DFT results

compound; space group; theory; result
InAuZn2S4; I-42m, tetragonal; DFT-r2SCAN; "electron DOS effective mass 0.14 m_0; 300 K effective density of conduction-band states NC 1.3e+18 per cm³; energy of the next conduction band above the lowest one 2.38 eV; hole effective mass mp* 0.82 m_0; hole DOS effective mass 2.0 m_0; Nv at 300 K 7.1e+19 per cm³"
ordered Mg0.8Zn0.2O; C2/m, monoclinic; DFT-r2SCAN; "electron DOS effective mass 0.35 m_0; 300 K effective density of conduction-band states NC 5.3e+18 per cm³; energy of the next conduction band above the lowest one 4.15 eV; hole effective mass mp* 1.8 m_0; hole DOS effective mass 3.2 m_0; Nv at 300 K 1.4e+20 per cm³"
ULi2Rb2S4; C2/m, monoclinic; r2SCAN+rVV10; "electron DOS effective mass 11 m_0; 300 K effective density of conduction-band states NC 8.5e+20 per cm³; energy offset of the next same-spin conduction band 0.07 eV; hole DOS effective mass 20 m_0; Nv at 300 K 2.2e+21 per cm³; spacing between the uppermost valence band and the next one of like spin 0.00 eV"
CoMg4O5; P-1, triclinic; r2SCAN+U; "electron DOS effective mass 12 m_0; 300 K effective density of conduction-band states NC 1.1e+21 per cm³; energy offset of the next same-spin conduction band 0.06 eV; hole effective mass mp* 33 m_0; hole DOS effective mass 22 m_0; Nv at 300 K 2.5e+21 per cm³"
VBeRbO4; Pna2_1, orthorhombic; DFT-r2SCAN; "electron DOS effective mass 4.2 m_0; 300 K effective density of conduction-band states NC 2.1e+20 per cm³; energy of the next conduction band above the lowest one 0.00 eV; hole effective mass mp* 7.6 m_0; hole DOS effective mass 15 m_0; Nv at 300 K 1.4e+21 per cm³"
Ti2(PO4)2(SO4); Cc; DFT-r2SCAN; "electron DOS effective mass 12 m_0; 300 K effective density of conduction-band states NC 1e+21 per cm³; energy of the next conduction band above the lowest one 0.00 eV; hole effective mass mp* 3.6 m_0; hole DOS effective mass 3.7 m_0; Nv at 300 K 1.8e+20 per cm³"
VEuCsS4; P2_1/m, monoclinic; r2SCAN+rVV10; "electron DOS effective mass 2.3 m_0; 300 K effective density of conduction-band states NC 8.5e+19 per cm³; energy offset of the next same-spin conduction band 0.18 eV; energy distance to the bottom of the conduction band of opposite spin 0.29 eV; hole effective mass mp* 42 m_0; hole DOS effective mass 15 m_0"
In2Ca5As6; Pbam, orthorhombic; r2SCAN+rVV10; "electron DOS effective mass 0.62 m_0; 300 K effective density of conduction-band states NC 1.2e+19 per cm³; energy of the next conduction band above the lowest one 0.00 eV; hole effective mass mp* 0.51 m_0; hole DOS effective mass 1.9 m_0; Nv at 300 K 6.6e+19 per cm³"
CaLaGa3O7; P21; DFT-r2SCAN; "electron DOS effective mass 0.41 m_0; 300 K effective density of conduction-band states NC 6.7e+18 per cm³; energy of the next conduction band above the lowest one 1.30 eV; hole effective mass mp* 3.9 m_0; hole DOS effective mass 4.3 m_0; Nv at 300 K 2.2e+20 per cm³"
YPbCsBr6; P312, trigonal; r2SCAN+rVV10; "electron DOS effective mass 3.2 m_0; 300 K effective density of conduction-band states NC 1.4e+20 per cm³; energy of the next conduction band above the lowest one 0.09 eV; hole effective mass mp* 5.3 m_0; hole DOS effective mass 5.6 m_0; Nv at 300 K 3.3e+20 per cm³"
Rb6IBr5; C2/m, monoclinic; r2SCAN+rVV10; "electron DOS effective mass 0.37 m_0; 300 K effective density of conduction-band states NC 5.7e+18 per cm³; energy of the next conduction band above the lowest one 1.76 eV; hole effective mass mp* 9.6 m_0; hole DOS effective mass 8.4 m_0; Nv at 300 K 6.1e+20 per cm³"
C15H12Br2O3; P-1, triclinic; r2SCAN+rVV10; "electron DOS effective mass 15 m_0; 300 K effective density of conduction-band states NC 1.4e+21 per cm³; energy of the next conduction band above the lowest one 0.07 eV; hole effective mass mp* 8.0 m_0; hole DOS effective mass 6.9 m_0; Nv at 300 K 4.5e+20 per cm³"
CrAsS3; Pnma, orthorhombic; r2SCAN+rVV10; "electron DOS effective mass 1.6 m_0; 300 K effective density of conduction-band states NC 5.3e+19 per cm³; energy offset of the next same-spin conduction band 0.00 eV; hole effective mass mp* 1.6 m_0; hole DOS effective mass 2.2 m_0; Nv at 300 K 8e+19 per cm³"
V3LaSr3O12; Cm, monoclinic; DFT-r2SCAN; "electron DOS effective mass 5.1 m_0; 300 K effective density of conduction-band states NC 2.9e+20 per cm³; energy of the next conduction band above the lowest one 0.03 eV; hole effective mass mp* 7.4 m_0; hole DOS effective mass 7.6 m_0; Nv at 300 K 5.3e+20 per cm³"
BeNaPO4; I-4, tetragonal; DFT-r2SCAN; "electron DOS effective mass 0.55 m_0; 300 K effective density of conduction-band states NC 1e+19 per cm³; energy of the next conduction band above the lowest one 2.84 eV; hole effective mass mp* 12 m_0; hole DOS effective mass 28 m_0; Nv at 300 K 3.7e+21 per cm³"
Tl4InBr7; C2/m; r2SCAN+rVV10; "electron DOS effective mass 0.93 m_0; 300 K effective density of conduction-band states NC 2.2e+19 per cm³; energy of the next conduction band above the lowest one 1.24 eV; hole effective mass mp* 1.4 m_0; hole DOS effective mass 2.5 m_0; Nv at 300 K 1e+20 per cm³"
Be2MgBaF8; C2/m, monoclinic; DFT-r2SCAN; "electron DOS effective mass 0.62 m_0; 300 K effective density of conduction-band states NC 1.2e+19 per cm³; energy of the next conduction band above the lowest one 1.35 eV; hole effective mass mp* 4.7 m_0; hole DOS effective mass 6.5 m_0; Nv at 300 K 4.1e+20 per cm³"
CeRb3P2Se8; P2_1/c, monoclinic; r2SCAN+rVV10; "electron DOS effective mass 4.3 m_0; 300 K effective density of conduction-band states NC 2.2e+20 per cm³; energy offset of the next same-spin conduction band 0.04 eV; hole DOS effective mass 15 m_0; Nv at 300 K 1.4e+21 per cm³; spacing between the uppermost valence band and the next one of like spin 0.01 eV"
EuCa3N2I2; P3m1, trigonal; DFT-r2SCAN; "electron DOS effective mass 1.8 m_0; 300 K effective density of conduction-band states NC 6e+19 per cm³; energy offset of the next same-spin conduction band 0.64 eV; energy distance to the bottom of the conduction band of opposite spin 0.39 eV; hole DOS effective mass 26 m_0; Nv at 300 K 3.3e+21 per cm³"
Hf2La3O4N3; Imm2, orthorhombic; DFT-r2SCAN; "electron DOS effective mass 2.0 m_0; 300 K effective density of conduction-band states NC 7.2e+19 per cm³; energy of the next conduction band above the lowest one 0.31 eV; hole effective mass mp* 0.99 m_0; hole DOS effective mass 1.6 m_0; Nv at 300 K 4.9e+19 per cm³"
AlK3Sb2; Ibam, orthorhombic; r2SCAN+rVV10; "electron DOS effective mass 0.85 m_0; 300 K effective density of conduction-band states NC 2e+19 per cm³; energy of the next conduction band above the lowest one 0.54 eV; hole effective mass mp* 1.4 m_0; hole DOS effective mass 2.2 m_0; Nv at 300 K 8.3e+19 per cm³"
InLaBa2Te4; P2/m, monoclinic; r2SCAN+rVV10; "electron DOS effective mass 0.67 m_0; 300 K effective density of conduction-band states NC 1.4e+19 per cm³; energy of the next conduction band above the lowest one 1.19 eV; hole effective mass mp* 0.43 m_0; hole DOS effective mass 0.44 m_0; Nv at 300 K 7.3e+18 per cm³"
scheelite-type CaSeO4; -; DFT-r2SCAN; "electron DOS effective mass 0.56 m_0; 300 K effective density of conduction-band states NC 1.1e+19 per cm³; energy of the next conduction band above the lowest one 1.62 eV; hole effective mass mp* 7.6 m_0; hole DOS effective mass 18 m_0; Nv at 300 K 1.9e+21 per cm³"
RuKCs2F6; Fm-3m, cubic; DFT-r2SCAN; "electron DOS effective mass 7.2 m_0; 300 K effective density of conduction-band states NC 4.9e+20 per cm³; energy offset of the next same-spin conduction band 1.73 eV; energy distance to the bottom of the conduction band of opposite spin 1.58 eV; hole effective mass mp* 28 m_0; hole DOS effective mass 22 m_0"
Sb3NS3; P6_3/m, hexagonal; r2SCAN+rVV10; "electron DOS effective mass 2.9 m_0; 300 K effective density of conduction-band states NC 1.2e+20 per cm³; energy of the next conduction band above the lowest one 0.00 eV; hole effective mass mp* 0.26 m_0; hole DOS effective mass 2.7 m_0; Nv at 300 K 1.1e+20 per cm³"
KBiP4O12; P21; DFT-r2SCAN; "electron DOS effective mass 5.4 m_0; 300 K effective density of conduction-band states NC 3.2e+20 per cm³; energy of the next conduction band above the lowest one 0.00 eV; hole effective mass mp* 4.9 m_0; hole DOS effective mass 5.8 m_0; Nv at 300 K 3.5e+20 per cm³"
Al3SmPb2O8; Pn-3m, cubic; DFT-r2SCAN; "electron DOS effective mass 1.7 m_0; 300 K effective density of conduction-band states NC 5.7e+19 per cm³; energy of the next conduction band above the lowest one 0.00 eV; hole effective mass mp* 3.0 m_0; hole DOS effective mass 6.5 m_0; Nv at 300 K 4.2e+20 per cm³"
GaLaO2S; P4mm, tetragonal; DFT-r2SCAN; "electron DOS effective mass 0.25 m_0; 300 K effective density of conduction-band states NC 3.1e+18 per cm³; energy of the next conduction band above the lowest one 1.87 eV; hole effective mass mp* 1.6 m_0; hole DOS effective mass 4.4 m_0; Nv at 300 K 2.3e+20 per cm³"
C8H15F6N2P; P2_1/m, monoclinic; r2SCAN+rVV10; "electron DOS effective mass 7.7 m_0; 300 K effective density of conduction-band states NC 5.3e+20 per cm³; energy of the next conduction band above the lowest one 0.00 eV; hole effective mass mp* 29 m_0; hole DOS effective mass 14 m_0; Nv at 300 K 1.3e+21 per cm³"
Li3ScPu2Te6; C2/m; r2SCAN+rVV10; "electron DOS effective mass 11 m_0; 300 K effective density of conduction-band states NC 9.3e+20 per cm³; energy offset of the next same-spin conduction band 0.00 eV; hole effective mass mp* 0.62 m_0; hole DOS effective mass 1.1 m_0; Nv at 300 K 2.9e+19 per cm³"
Sn2O5S; P-42_1c, tetragonal; DFT-r2SCAN; "electron DOS effective mass 5.0 m_0; 300 K effective density of conduction-band states NC 2.8e+20 per cm³; energy of the next conduction band above the lowest one 0.00 eV; hole effective mass mp* 3.9 m_0; hole DOS effective mass 4.3 m_0; Nv at 300 K 2.2e+20 per cm³"
LiO2; Pbca; DFT-r2SCAN; "electron DOS effective mass 9.2 m_0; 300 K effective density of conduction-band states NC 7e+20 per cm³; energy of the next conduction band above the lowest one 0.00 eV; hole effective mass mp* 3.0 m_0; hole DOS effective mass 2.7 m_0; Nv at 300 K 1.1e+20 per cm³"